Simulation summary

| Compound | System | Theory | Heat of adsorption (−ΔH_ads) [kJ mol⁻¹] | Guest diffusion barrier [RT] | log10 of the zero-pressure isotherm slope (Henry constant) in mmol/(g bar) |
|---|---|---|---|---|---|
| SiO₂ with the STF topology at 355 K and 6 bar | single-component Cl₂ | VASP (PBE-D3) | 34.6 | 2.29 | 1.48 |
| AlPO₄ cancrinite framework at a temperature of 352 K and a pressure of 3.6 bar | single-component CF₄ | Our DFT code (PBE-D4) | 35.4 | 0.157 | 1.02 |